First-principles data

We ran DFT (r2SCAN) on Cu-site Ru in NbIrCu4 in F-43m, cubic (1 in 16) and found that its density of states within about 0.4 eV of the Fermi energy is 0.431 states/eV per atom.